DFT results

amorphous In-Ga-Zn oxide (In:Ga:Zn = 3:1:2), O atom (bonded to 2 In and 1 Zn; 3.34 Å from the defect) at interstitial H (charge -1; as a hydroxyl; nearest metals Zn at 2.3 Å, Zn at 2.5 Å, In at 2.8 Å, In at 2.8 Å and Zn at 2.9 Å) by r2SCAN (remark: such values missed their lab check; a learned potential made the glass; it may ionize in a larger cell; metals trap two of the electrons, and in HSE06 such forms are almost never as stable as charge +1) -> ¹⁷O QCC (C_Q) -2.41 MHz, electric field gradient asymmetry parameter 0.26